DFT results

| crystal | case | method | remark | shortest adsorbate–surface Si–N distance (Si of the adsorbate, N of the surface) [Å] | shortest adsorbate–surface Cl–H distance (Cl of the adsorbate, H of the surface) [Å] | largest Si-Cl bond stretch on adsorption [%] | q<sub>Bader</sub> of the adsorbed molecule [e] |
|---|---|---|---|---|---|---|---|
| amorphous Si3N4 with 4.3 NH2 and 4.3 NH per nm² | SiHCl3 adsorbed, 1.16 nm² cell | r2SCAN+rVV10 | includes a surface proton's move; one patch of a glass that a learned potential made; the slab has a lower form | 1.71 | 2.30 | 16 | -0.08 |